Simulation summary

transition-state theory on r2SCAN on r2SCAN+rVV10 geometries predicts that one Ne atom in amorphous phase of Nb2O5 (remark: not checked against measurements; a learned potential made the glass; uncertain by an order of magnitude or more; a real film may be far more permeable; in some cells the top is approximate, as no saddle converged) has a log10 of the permeation coefficient in mol/(m·s·Pa) (low-pressure limit, 25 °C, median of 5 cells) of -30.1, a log10 of the permeation coefficient in mol/(m·s·Pa) (low-pressure limit, 200 °C, median of 5 cells) of -24.0 and a log10 of the permeation coefficient in mol/(m·s·Pa) (low-pressure limit, 400 °C, median of 5 cells) of -20.9.
r2SCAN+rVV10 gives a shorted capacitor of wurtzite AlN (0001) between Mo(110) electrodes (6 cation planes thick, bcc Mo strained to fit the film, abrupt single-domain model, at the interface that the polarization points away from) (remark: not checked against measurements) a number of contacts per unit area between film N and electrode Mo atoms of 21.6 per nm², a shortest contact distance between film N and electrode Mo atoms of 2.15 angstrom, an average N–Mo contact length (N in the film, Mo in the electrode) of 2.39 angstrom, a number of contacts per unit area between film Al and electrode Mo atoms of 21.6 per nm², a shortest contact distance between film Al and electrode Mo atoms of 2.73 angstrom and an average Al–Mo contact length (Al in the film, Mo in the electrode) of 2.97 angstrom.